Simulation summary

compound & space group & case & functional & remark & result \\
\hline
monoclinic zirconia & - & F–Ga complex (FO–GaZr), charge 0, on the O site with 3 Zr at 2.05 to 2.16 Å & r²SCAN & such values missed their lab check & initial-state chemical shift of the oxygen 1s binding energy, referenced to the perfect lattice, for the atom with the higher value of 2 distinct kinds lying 3.3 Å from the centre of the defect 0.07 eV; O 1s binding energy shift relative to defect-free bulk in the initial-state approximation (single atom 3.6 Å from the defect centre) -0.03 eV; O 1s BE(defective) − BE(pristine), initial state only, 2-atom mean for the lower-valued of 2 kinds of site at 3.7 Å from the defect centre 0.04 eV; initial-state chemical shift of the oxygen 1s binding energy, referenced to the perfect lattice, for the atom with the higher value of 2 distinct kinds lying 3.7 Å from the centre of the defect 0.08 eV; O 1s binding energy shift relative to defect-free bulk in the initial-state approximation (single atom 4.9 Å from the defect centre) 0.12 eV; O 1s binding energy shift relative to defect-free bulk in the initial-state approximation (single atom 5.0 Å from the defect centre) 0.11 eV \\
ruthenium (Ru) & No. 194 & cleavage fracture on a (0001) plane decorated with Mn_Ru substitutional defects, 3.95 Mn per nm² or 1 per 4 primitive cells of the plane, neutral cell, cut between atomic planes 2.13 Å apart & PBEsol on rescaled r2SCAN geometries & not checked against measurements & Griffith work of fracture after relaxation (both fracture surfaces together) 6.06 J m-2 \\
molybdenum phosphide (MoP) & No. 187 & O diffusing interstitially, at the highest saddle for diffusion within the (001) plane, O next to 1 P and 2 Mo & r²SCAN & rough, from a coarse k-mesh & relaxation volume 12.7 Å^3 \\
cobalt (Co) & No. 194 & in hydrostatic tension & GGA-PBEsol & past the first instability in PBEsol & dilatation (V − V$_{0}$)/V$_{0}$ at mean linear strain ε$_{m}$ = 20% 72.8 % \\